Compound; Symmetry; Case; Theory; Remark; Result
AgNa₂VSe₄; I4̄2m, tetragonal; lattice fixed to that of KNa₂VSe₄; rSCAN; -; directional harmonic mean hole mass ⟨1/mh*⟩⁻¹ 0.854 m_e
C16H12N8S2; P-1; -; HSE06+D3; doubtful; directional harmonic mean hole mass ⟨1/mh*⟩⁻¹ 4.107 m_e
ordered Al₂Sn₀.₅Ge₀.₅Te; I4̄, tetragonal; -2.4% strain applied along the [110] axis; HSE06; doubtful; directional harmonic mean hole mass ⟨1/mh*⟩⁻¹ 0.220 m_e
ordered Rb₀.₇₅K₀.₂₅Na₀.₅Li₀.₅Te; Fmm2, orthorhombic; -; r2SCAN; doubtful; directional harmonic mean hole mass ⟨1/mh*⟩⁻¹ 1.010 m_e
C10H8I2N2Pt; C2/c; -; r2SCAN+D3(BJ); doubtful; directional harmonic mean hole mass ⟨1/mh*⟩⁻¹ 3.060 m_e
C4H20B4Cl2N2O6; P-1; at 3 GPa; LDA; doubtful; directional harmonic mean hole mass ⟨1/mh*⟩⁻¹ 5.081 m_e
BiSb₅S₂Te₇; Cm, monoclinic; -; r2SCAN+D3(BJ); -; directional harmonic mean hole mass ⟨1/mh*⟩⁻¹ 0.282 m_e
C16H10ZnN4O2; P-1; -1.2% uniaxial strain along [100]; GAM; -; directional harmonic mean hole mass ⟨1/mh*⟩⁻¹ 2.951 m_e
Bi2YS4I; C2/m; -; BLYP; doubtful; directional harmonic mean hole mass ⟨1/mh*⟩⁻¹ 0.432 m_e
Li₈SnPbO₈; Amm2, orthorhombic; lattice fixed to that of Li₈SnGeO₈; r2SCAN; -; directional harmonic mean hole mass ⟨1/mh*⟩⁻¹ 1.287 m_e
bismuth tungstate; Aea2, orthorhombic; -3% biaxial strain parallel to (001); GAM; -; directional harmonic mean hole mass ⟨1/mh*⟩⁻¹ 3.279 m_e
YScIn₂N₄; R3m, rhombohedral; +1% biaxial strain parallel to (0001); PBEsol; -; "directional harmonic mean hole mass ⟨1/mh*⟩⁻¹ 0.418 m_e; strain-induced change in total energy 3.084 meV atom⁻¹; half-trace of the in-plane stress tensor (compression negative) 3.892 GPa"
ScGaWO₆; P3̄1c, trigonal; -; LDA; doubtful; directional harmonic mean hole mass ⟨1/mh*⟩⁻¹ 2.678 m_e
CsCdInP₂; C2/m, monoclinic; -; PBEsol; -; directional harmonic mean hole mass ⟨1/mh*⟩⁻¹ 0.746 m_e
carbon disulfide; Cmce, orthorhombic; under 3 GPa; r2SCAN; -; directional harmonic mean hole mass ⟨1/mh*⟩⁻¹ 0.805 m_e
Mg₅Zn₂Se₃Te₄; R3m, rhombohedral; -; r2SCAN; -; directional harmonic mean hole mass ⟨1/mh*⟩⁻¹ 0.430 m_e
ScYSe₃; P2₁/m, monoclinic; -; r2SCAN; -; "directional harmonic mean hole mass ⟨1/mh*⟩⁻¹ 0.568 m_e; Voigt–Reuss–Hill shear modulus 22.82 GPa; aggregate Young's modulus Y (VRH) 57.27 GPa; Poisson's ratio (Hill) 0.255; longitudinal sound speed in the polycrystalline material 3.896 km/s"
Mg₂VO₃; Immm, orthorhombic; +2% strain applied along the [010] axis; r2SCAN; -; "directional harmonic mean hole mass ⟨1/mh*⟩⁻¹ 3.290 m_e; max. atomic spin moment ms 2.526 μB; strain-induced change in total energy 3.436 meV atom⁻¹; stress along the uniaxial loading direction (positive for tension) 5.859 GPa"
Zn4SSe2Te; R3m; -; r2SCAN; -; directional harmonic mean hole mass ⟨1/mh*⟩⁻¹ 0.301 m_e
ScGa₂Al₄P₇; Imm2, orthorhombic; -; PBEsol; -; directional harmonic mean hole mass ⟨1/mh*⟩⁻¹ 0.463 m_e
tin monoxide; Cmce, orthorhombic; under 6 GPa; r2SCAN+D3(BJ); -; directional harmonic mean hole mass ⟨1/mh*⟩⁻¹ 0.729 m_e
ordered Cs₀.₅K₀.₅Te₀.₅Se₀.₅; P3m1, trigonal; lattice fixed to that of CsRbTeSe; PBEsol; doubtful; directional harmonic mean hole mass ⟨1/mh*⟩⁻¹ 1.347 m_e
YAgSe₂; P4̄2₁m, tetragonal; -; r2SCAN; -; "directional harmonic mean hole mass ⟨1/mh*⟩⁻¹ 0.556 m_e; Voigt–Reuss–Hill shear modulus 28.23 GPa; aggregate Young's modulus Y (VRH) 73.03 GPa; C11 92.31 GPa; C12 45.58 GPa"
PdPtSn₂S₆; Cm, monoclinic; -; r2SCAN+rVV10; -; directional harmonic mean hole mass ⟨1/mh*⟩⁻¹ 1.135 m_e